First-principles data

ZrTiAs2Se2 (C2/c) by vdW-DF-cx (remark: doubtful: it includes the strain energy of another functional's geometry) => ΔE$_f$ -1.1 eV/atom